Cd1 Mg2 S1 Se3 Zn1 (Amm2) / HSE06 hybrid DFT / Mg2CdZnSe4–Mg2CdZnS4 mixing energy (Amm2 endmembers as reference) -3.695 meV/atom